Simulation summary

Q: What does DFT (r2SCAN) give for Al3OsReSi in P4/mmm?
A: The bulk modulus B_0 is 214 GPa.

Task: estimate the hybrid DFT (HSE06) result for LaMnO3 in R-3c.
Answer: Heyd–Scuseria–Ernzerhof (HSE06) energy gap E_g 0.18 eV
Measurements on LaMnO3 (Pnma) find a band gap of 1.1 eV (approximate value).

Task: estimate the r²SCAN+U result for AlLa2NiO6 in R32.
Answer: crystal density 6.84 g/cc, ΔE vs. competing phases 15 meV per atom and D(E_F) 0.02 per eV per atom

Task: estimate the DFT (r2SCAN) result for NiSiTi in F-43m.
Answer: crystal density 5.26 g/cc, ΔE vs. competing phases 47 meV per atom and cohesive energy (E_coh) 5.49 eV per atom